Formula & Symmetry & Case & Theory & Remark & Result \\
\hline
amorphous HfO2 with 6.7 OH per nm² & - & reaction [C2H5O]* + HfI4 → I* + [C2H5O]HfI3 at a full inhibitor layer of ethanol (bound by EtOH + OH* → C2H5O* + H2O; 5.9 per nm²), 1.19 nm² cell & ωB97M-V//r2SCAN+rVV10 & not checked against measurements; one patch of a glass that a learned potential made; other bonds change too & ΔE_rxn (separated reactants → separated products) 0.06 eV \\
quartz (O2Si) & #154 & As_O & DD-RSH-CAM & this method missed its lab check on levels & emission FWHM at room temperature for hole capture in charge state -1 0.74 eV \\
Si–O bond cleavage in Si(OSiH3)3-OH (a cluster model of SiO2) by HF2⁻ in aqueous solution & - & 1 M etchant, 3 more waters treated explicitly, associative channel & r2SCAN-D4/SMD//B3LYP-D4 & this method missed its lab check & maximum Gibbs energy rise from the reactants or any minimum to a later transition state at 25 °C 43.7 kJ mol⁻¹; log10 of the reaction rate per bond in 1/s from the Eyring equation at 25 °C with 1 M etchant 5.1 \\
In-Zn-O in the amorphous phase (In:Zn at. ratio 2:1) & - & O atom (bonded to 2 In and 1 Zn; 3.68 Å from the defect) at interstitial H (charge +1; as a hydroxyl; nearest metals Zn at 2.4 Å, Zn at 2.5 Å, In at 2.6 Å, In at 2.7 Å and In at 2.9 Å) & HSE06 on r2SCAN geometries & such values missed their lab check; a learned potential made the glass & NQCC C_Q for ¹⁷O 5.03 MHz \\